PtMnMg in P4/nmm | r²SCAN | enthalpy of formation: -0.6 eV per atom
HfPr3As2F7 in R3m | r²SCAN | enthalpy of formation: -3.5 eV per atom
Zn4BiSb7O16 in P1 | r2SCAN+rVV10 | enthalpy of formation: -1.5 eV per atom
NiCa4O3 in P4mm | LDA | enthalpy of formation: -2.4 eV per atom
ordered Sb2Se0.5S2.5 in Pmn21 | r2SCAN+rVV10 | enthalpy of formation: -0.3 eV per atom
LaSbSe in P4/nmm | r2SCAN+rVV10 | enthalpy of formation: -1.8 eV per atom
Ti5B12O26 in C2 | r2SCAN+U | enthalpy of formation: -2.8 eV per atom
CdGaAlSiAs4 in P-421m | r2SCANh | enthalpy of formation: -0.4 eV per atom